Calculations on the Ta_{Al} defect in purple plague (AuAl2) (1/32 substitution) with PET-OMAD-S (machine-learned potential) yield a substitution energy of 1.94 eV.

With PBEsol+D3(BJ), we obtain for the Se_{Te} defect (site 3 of 4) in Cd5Te6Zn [R3] (1/12 substitution) (remark: doubtful: it includes the strain energy of another functional's geometry) a substitution energy of -0.55 eV.

With HSE06, we obtain for the Sn_{Ga} defect in GaInSc6 [P4/mmm] (1/4 substitution) (remark: doubtful: it includes the strain energy of another functional's geometry) a substitution energy of -0.41 eV.

Calculations on the W_{Ti} defect in CGaTi2 MAX phase (1/16 substitution) with MACE-MPA-0 (machine-learned potential) yield a substitution energy of 1.04 eV.

Calculations on Ge substituting for Si in IrPtSi [F-43m] (1 in 8) with PET-MAD-S 1.6 (machine-learned potential) yield a substitution energy of 1.34 eV.

Calculations on the Sc_{Hf} defect in Fe4HfMo [F-43m] (1/4 substitution) with r²SCAN yield a substitution energy of 0.47 eV.

Calculations on the Ta_{Nb} defect (15-fold site) in AlNb5Sn2 [C2/c] (1/20 substitution) with PBEsol yield a substitution energy of 0.23 eV.

With rVV10, we obtain for Pd substituting for As (6-fold site) in As2Se3 [C2/m] (1 in 12) a substitution energy of 0.03 eV.

With SevenNet-0 (machine-learned potential), we obtain for Sc substituting for Zr (site 1 of 2) in MgZr6Sn [P-6m2] (1 in 18) a substitution energy of -0.14 eV.

Calculations on the Sr_{Ba} defect in AsBaSb [P2_1/m] (1/8 substitution) with HSE06 (remark: doubtful: it includes the strain energy of another functional's geometry) yield a substitution energy of 0.30 eV.

With r²SCAN, we obtain for the Ca_{La} defect (8-fold site) in La5Mg4Sr [P4/mmm] (1/20 substitution) a substitution energy of 0.08 eV.

Calculations on the Br_{P} defect in chalcopyrite zinc tin diphosphide (1/16 substitution) with PBEsol yield a substitution energy of 0.95 eV.